DFT results

Task: estimate the r²SCAN+rVV10 result for the etch step *RuO + *F → RuOF(g) (the Ru is an adatom, and takes F from the terrace) on F-covered Ru(0001) (1.0 F atoms per nm² on the terrace) (surface unit cell of 1.01 nm²) (remark: not checked against measurements; a structure isn't fully relaxed).
Answer: reaction energy (to the adsorbed products, before desorption) -0.29 eV and reaction energy (to the adsorbed product in its lowest form found) -0.47 eV

Task: estimate the r²SCAN+rVV10 result for wurtzite Ga$_{0.75}$Sc$_{0.25}$N with 16.7% Lu on the cation sublattice (zero pressure, one Ga$_{28}$Sc$_{12}$Lu$_{8}$N$_{48}$ SQS) (remark: not checked against measurements).
Answer: static permittivity perpendicular to c (at fixed strain) 10.83 and static permittivity along c (at fixed strain) 14.56

Q: What does rev-vdW-DF2 give for SiH$_{3}$SiH* dissociation to SiH$_{3}$* + SiH* on NbSi$_{2}$(10$\bar{1}$2)-Si (remark: not checked against measurements)?
A: The reaction energy (each species adsorbed separately) is -0.37 eV.

Q: What does transition-state theory on r²SCAN+rVV10 give for the reaction [CO2]H* + RuO4 → [CO2]ORuO2(OH)* at a full inhibitor layer of HCOOH (bound by HCOOH + OH* → CHO2* + H2O; 1.4 per nm²) on methyl-terminated amorphous SiO$_{2}$ with residual OH (2.8 Si-CH$_{3}$ and 1.4 OH per nm²), a model of SiOCH (A = 1.45 nm², P = 10 Pa) (remark: not checked against measurements; one patch of a glass that a learned potential made; the slab may have a lower form; with estimated vibrations)?
A: The log10 of the net rate per site in s⁻¹, ignoring competing reactions (150 °C) is -3.2, the log10 of the net rate per site in s⁻¹, ignoring competing reactions (250 °C) is -2.5 and the log10 of the net rate per site in s⁻¹, ignoring competing reactions (350 °C) is -2.0.

Q: What does LC-ωPBE-D3(BJ)/SMD//B3LYP-D4 with no outer waters give for the aqueous conversion of [Zn(C4H4NO2)(H2O)5]⁺ (octahedral, singlet, ligand bound by 1 amide N) to [Zn(C4H4NO2)(H2O)4]⁺ (trigonal bipyramidal, singlet, ligand bound by 1 amide N) (balanced by liquid water; ligand, in any protonation state: succinimidate) (remark: not checked against measurements)?
A: The standard Gibbs energy change at 25 °C is -0.2 kJ/mol.

Q: What does ωB97X-D3(BJ) give for gaseous Mo(C2H4)(CO)5⁺ (doublet, cation of: pentacarbonyl(ethylene)molybdenum)?
A: The shortest Mo-C distance (center to ligand) is 2.075 Å, the longest Mo-C distance (center to ligand) is 2.386 Å, the smallest C-Mo-C angle is 88 degrees, the largest C-Mo-C angle is 179 degrees, the smallest C-Mo-C2H4 angle is 90 degrees and the largest C-Mo-C2H4 angle is 180 degrees.

Task: estimate the rev-vdW-DF2 result for SiBr$_{3}$ on the silicon-terminated (021) surface of C49-phase TiSi$_{2}$ (lattice parameters a < c < b) (remark: this method missed its lab check; some starts fell apart, so it may be short-lived).
Answer: formation energy (against HBr(g), SiH4(g) and H2(g)) -3.24 eV

Q: What does DFT (r2SCAN) give for calcium replacing lead in orthorhombic perovskite lead zirconate (Pbam, No. 55) (4h Wyckoff site, 8 O neighbours, mean distance 2.73 Å) (remark: this charge state isn't settled)?
A: The distance from the Ca atom to its nearest neighbour, O (charge +1) is 2.46 Å, the displacement of the Ca atom from the lattice site (charge +1) is 0.10 Å, the distance from the Ca atom to its nearest neighbour, O (charge 0) is 2.45 Å, the displacement of the Ca atom from the lattice site (charge 0) is 0.12 Å, the distance from the Ca atom to its nearest neighbour, O (charge -2) is 2.31 Å and the displacement of the Ca atom from the lattice site (charge -2) is 0.11 Å.

Task: estimate the rev-vdW-DF2 result for Co_1 on monolayer MoTe$_{2}$ (remark: the same calculation in r2SCAN+rVV10 missed its lab check on metal adatoms; the adatom is metastable, as it's lower once it enters or rearranges the surface).
Answer: adsorption energy from the free atom (negative if bound) -2.351 eV

Task: estimate the LAK on r²SCAN geometries result for a Ga atom (bonded to 5 O at 1.86 to 2.24 Å) in amorphous Ga2O3 (defect-free, quenched sample 4) (remark: such values missed their lab check; a learned potential made the glass).
Answer: quadrupole coupling C_Q of ⁷¹Ga -17.6 MHz

Task: estimate the transition-state theory on r²SCAN+rVV10 result for the reaction C4H10O3P* + H2O → BuPO3H2 + OH* at a full inhibitor layer of butylphosphonic acid (bound by BuPO3H2 + OH* → PC4H10O3* + H2O; 3.3 per nm²) on amorphous HfO$_{2}$ surface with an OH density of 6.7 nm⁻² (A = 1.19 nm², P = 10 Pa) (remark: this method missed its lab check on layers' densities and losses; one patch of a glass that a learned potential made).
Answer: Arrhenius activation energy of desorption of the gaseous product (250 °C) 2.25 eV, log10 of the prefactor of desorption of the gaseous product in s⁻¹ (250 °C) 21.3 and log10 of the rate constant of desorption of the gaseous product in s⁻¹ (250 °C) -0.3

Q: What does PBEsol ΔSCF on r²SCAN+rVV10 geometries give for a surface Ir atom (bonded to 9 Ir, and to O of the adsorbate; 0.1 Å above the adsorbate-free surface's top heavy atom; one of 3 alike) beside intact adsorbed RuO4 on bare (111)-oriented iridium surface (0.98 nm⁻² coverage) (remark: its lab check passed, but had no case like this; at best metastable, as a reacted form is lower)?
A: The core-level Ir 4f7/2 binding energy (from the Fermi level, calibrated to one measured line) is 60.99 eV and the core-level Ir 4f7/2 binding-energy shift (relative to the substrate's own line) is 0.18 eV.

Task: estimate the RPBE//rev-vdW-DF2 result for monoclinic Pd$_{5}$B$_{2}$ (C2/c, No. 15) (remark: not checked against measurements; counts from a falsely ferromagnetic state of an element).
Answer: harmonic enthalpy of formation at 298 K -0.268 eV/atom

Q: What does r²SCAN+rVV10 give for polar o-ZrO$_{2}$ with 6.25% of the cations replaced by Sc and 1.56% of the O sites left vacant as compensation ((001) film, +2% biaxial strain, Zr$_{30}$Sc$_{2}$O$_{63}$ SQS cell, homogeneous polarization switching with polar and spacer layers interchanged)?
A: The volume per cation site (at the transition state) is 35.09 Å³ and the calculated band gap (at the transition state) is 3.95 eV.

Q: What does DFT-PBEsol give for wurtzite GaN with 25% Sc on the cation sublattice (zero stress, one Ga$_{36}$Sc$_{12}$N$_{48}$ special quasirandom structure (SQS), single-domain) (remark: the same calculation in r2SCAN+rVV10 missed its lab check)?
A: The piezoelectric constant d33 is 9.2 pm/V, the piezoelectric constant d31 is -3.7 pm/V, the piezoelectric constant d15 is -3.5 pm/V and the piezoelectric constant d33,f of a clamped film (along c) is 5.78 pm/V.

Q: What does r²SCAN-D4//ωB97X-D3(BJ) give for the electron-induced heterolytic cleavage CF$_{3}$CH$_{2}$I → CF$_{3}$CH$_{2}$⁺ + I⁻ with isomerization of the cation in the gas phase (parent molecule: 1,1,1-trifluoro-2-iodoethane) (remark: not checked against measurements)?
A: The thermochemical threshold energy at 0 K is 8.18 eV.

Task: estimate the optB88-vdW//rev-vdW-DF2 result for the reaction AlH3(N(CH3)3)* → AlH3* + N(CH3)3* on Al/Ni-terminated NiAl(110) precovered with 8.5 CO per nm² (0.94 nm² surface supercell) (remark: the same calculation in rev-vdW-DF2 missed its lab check on clean surfaces' barriers; only an estimate, as no saddle converged; the clean surface's value is doubtful).
Answer: energy of the transition state less that on the clean surface, both relative to the gas 1.40 eV

Task: estimate the detailed balance with unit sticking on optB88-vdW//rev-vdW-DF2 result for SiF$_{3}$I(ads) on hex. MoSi$_{2}$(10$\bar{1}$1) (Si-term.) (remark: the same calculation in rev-vdW-DF2 missed its lab check on binding energies).
Answer: log10 of the desorption rate constant in s⁻¹ (200 °C) 12.1, log10 of the desorption rate constant in s⁻¹ (300 °C) 12.7 and log10 of the desorption rate constant in s⁻¹ (400 °C) 13.1

Q: What does HSE06 on r²SCAN geometries give for an O atom (bonded to 4 In; 3.09 Å from the defect) at an O vacancy holding one H (charge +1; as H on metal; the missing O was bonded to 4 In; nearest metals In at 1.9 Å, In at 2.2 Å, In at 2.3 Å, In at 2.5 Å and In at 3.7 Å) in In$_{2}$O$_{3}$ in the amorphous state (remark: such values missed their lab check; a learned potential made the glass)?
A: The quadrupole coupling C_Q of ¹⁷O is -2.46 MHz.

Q: What does hybrid DFT (HSE06) give for O vacancy with added H near the amorphous Al$_{2}$O$_{3}$/amorphous SiO$_{2}$ interface (0.6 Å deep in a-Al$_{2}$O$_{3}$, measured from interface 1) (remark: one site in one model; the passivant doesn't stay bonded at the defect; its depth differs with its charge)?
A: The net spin moment (charge state +3) is 0.00 μB, the length of the H atom's shortest bond, to O (charge state +3) is 0.978 Å and the intrinsic atomic orbital (IAO) charge of the H atom (charge state +3) is 0.41 e.

Task: estimate the HSE06 on r²SCAN geometries result for an O atom (bonded to 2 Ga and 1 Zn; 2.48 Å from the defect) at an O vacancy holding one H (charge +1; as H on metal; the missing O was bonded to 3 Ga and 1 Zn; nearest metals Ga at 2.1 Å, Zn at 2.2 Å, Ga at 2.4 Å, Ga at 2.5 Å and Ga at 3.1 Å) in low-density amorphous InGaZnO$_{4}$ (5.53 g/cm³) (remark: such values missed their lab check; a learned potential made the glass; the structure isn't a minimum in HSE06).
Answer: quadrupole coupling C_Q of ¹⁷O 5.63 MHz

Task: estimate the ωB97M-V//ωB97X-D3(BJ) result for CoOF⁺ → CoO⁺ + F (gas phase) (remark: not checked against measurements; a ground state's spin is unsure; spin-contaminated).
Answer: dissociation energy at 0 K 2.20 eV

Q: What does rev-vdW-DF2//r²SCAN+rVV10 give for the reaction Ni(tfac)2* → Ni vacancy + Ni(tfac)2(g) (tfac = trifluoroacetylacetonate) at a top Ni atom (originally bonded to 5 Cl) on (10$\bar{1}$4)-oriented NiCl$_{2}$ surface (surface unit cell of 1.44 nm²) (remark: not checked against measurements; another spin state is close in energy)?
A: The desorption energy of the etch product is 1.15 eV.

Task: estimate the DD-RSH-CAM result for selenium replacing nitrogen in hexagonal boron nitride (remark: this method missed its lab check on levels).
Answer: emission width at 300 K (hole capture at charge 0) 0.61 eV